{"formula": "reaction MoH2Cp2* + O* → MoH2(Cp)* + cyclo[CH(O)CHCHCHCH]* on Mo(110) precovered with 11.4 O per nm²", "case": "1.75 nm² of surface per periodic cell", "xc": "optB88-vdW//rev-vdW-DF2", "remark": "the same calculation in rev-vdW-DF2 missed its lab check on clean surfaces' barriers; the layer rearranges into a lower form than its reference; the layer has a lower arrangement that the search missed; the barrier may be far too high, as the path may not begin at the reactant's lowest pose; the barrier may be too low, as DFT didn't follow the whole path; DFT didn't follow the whole path", "reaction barrier referenced to the separately adsorbed reactants [eV]": 1.52}
{"formula": "CH2CC* + O* -> CHCC* + OH* on Ru (0001)", "xc": "rev-vdW-DF2", "remark": "this method missed its lab check", "reaction barrier referenced to the separately adsorbed reactants [eV]": 1.73}
{"formula": "formation of Ti(N(CH3)2)2Cl* and AlH2Cl* from Ti(N(CH3)2)2Cl2* and AlH2* on the Al termination of Al3Ti(110)", "xc": "RPBE//rev-vdW-DF2", "reaction barrier referenced to the separately adsorbed reactants [eV]": 0.50}
{"formula": "reaction (MeCp)* + O* → cyclo[C(CH2)CHCHCHCH]* + OH* on Rh(211)", "xc": "r²SCAN+rVV10//rev-vdW-DF2", "remark": "the same calculation in rev-vdW-DF2 missed its lab check; the slab's lower magnetic state isn't used", "reaction barrier referenced to the separately adsorbed reactants [eV]": 1.02}
{"formula": "reaction of Ir(acac)2* with H* to form Ir(acac)* and Hacac* on the Ir(111) surface", "case": "Hacac: acetylacetone (enol), acac: acetylacetonate", "xc": "optB88-vdW//rev-vdW-DF2", "remark": "the same calculation in rev-vdW-DF2 missed its lab check; the saddle is only one stage's, and another may be higher; the barrier may be too low, as DFT didn't follow the whole path; DFT didn't follow the whole path", "reaction barrier referenced to the separately adsorbed reactants [eV]": 1.07}
{"formula": "Ta(NH2)Cl* + H* → Ta(NH2)* + HCl* on the N-terminated ε-TaN(10-11) surface", "xc": "rev-vdW-DF2", "remark": "this method missed its lab check; freeing the products takes more than this barrier; only an estimate, as no saddle converged; a reactant or product has no intact minimum", "reaction barrier referenced to the separately adsorbed reactants [eV]": 3.05}
{"formula": "reaction Co(Cp)* + H* → Co* + CpH* on Co(0001)", "xc": "RPBE//rev-vdW-DF2", "remark": "only an estimate, as no saddle converged", "reaction barrier referenced to the separately adsorbed reactants [eV]": 2.07}